DFT-HSE06 predicts that Hg2Cd2Mg2TeS5 in C2 (+3% uniaxial strain along [010]) has a longest Cd bond length in the first coordination shell of 2.581 Å and an average lateral strain of -1.188 %.
DFT-HSE06 predicts that CdHg2ZnS4 in Cm (-1% uniaxial strain along [100]) has a longest Cd bond length in the first coordination shell of 2.538 Å and an average lateral strain of 0.311 %.
DFT-HSE06 predicts that Zn2Cd3Se3STe in Cm (+1% uniaxial strain along [010]) has a longest Cd bond length in the first coordination shell of 2.810 Å and an average lateral strain of -0.311 %.
DFT-HSE06 predicts that CdHgZn2Se4 (cadmium mercury zinc selenide) in Cm (+2% uniaxial strain along [100]) has a longest Cd bond length in the first coordination shell of 2.653 Å and an average lateral strain of -0.641 %.
DFT-HSE06 predicts that CdZnHgMgTe4 in Cm (-2% biaxial strain in the (010) plane) has a longest Cd bond length in the first coordination shell of 2.814 Å and an ε_⊥ (normal to the (010) plane) of 1.978 %.
DFT-r2SCAN predicts that hcp cadmium metal in P63/mmc (-2.25% uniaxial strain along [11-20], other dimensions held) (remark: doubtful: two programs disagree under PBEsol) has a longest Cd bond length in the first coordination shell of 3.351 Å.
r²SCAN+D3(BJ) predicts that CdSn3O4 (cadmium tin oxide) in Amm2 (+1% biaxial strain in the (001) plane) has a longest Cd bond length in the first coordination shell of 2.268 Å and an ε_⊥ (normal to the (001) plane) of -0.454 %.
DFT-r2SCAN predicts that Rb2PbCd2Se4 (rubidium lead cadmium selenide) in C2/m (+3% uniaxial strain along [010]) has a longest Cd bond length in the first coordination shell of 2.788 Å and an average lateral strain of -0.853 %.
DFT-r2SCAN predicts that Cs2CaCd2S4 (cesium calcium cadmium sulfide) in C2/m (-2.4% uniaxial strain along [100]) has a longest Cd bond length in the first coordination shell of 2.651 Å and an average lateral strain of 0.538 %.
DFT-HSE06 gives Cd3S2Se in Immm (at 1.5 GPa) a longest Cd bond length in the first coordination shell of 2.812 Å and a (V − V_0)/V_0 of -1.869 %.
DFT-r2SCAN gives Mg2Cd3S5 (magnesium cadmium sulfide) in Imm2 (-1% biaxial strain in the (100) plane) a longest Cd bond length in the first coordination shell of 2.542 Å and an ε_⊥ (normal to the (100) plane) of 0.996 %.
DFT-HSE06 predicts that CdGaAlSSe3 in P1 (-2% biaxial strain in the (001) plane) has a longest Cd bond length in the first coordination shell of 2.640 Å and an ε_⊥ (normal to the (001) plane) of 2.172 %.